DFT results

- Sr2Cu2US5 (No. 12): r2SCAN shifted to the HSE06 gap long-wavelength index of refraction 2.54, optical dielectric constant 6.46, refractive index at 589 nm 2.62, long-wavelength Δn 0.200, Δn at 589 nm 0.333, direct-transition absorption onset at α = 1 × 10⁴ cm⁻¹ 1.81 eV